Calculated properties

Calculations on an extra Sb atom in amorphous Ta50Si20N30 (relaxed from the largest voids, mean over sites) with r²SCAN (remark: a learned potential made the glass) yield a Bader charge of Sb (at rest) of -0.60 e, a Bader volume of Sb (at rest) of 23.6 Å³, a magnetic moment of Sb (at rest) of 0 μB and a distance from Sb to its nearest atom (at rest) of 2.65 Å.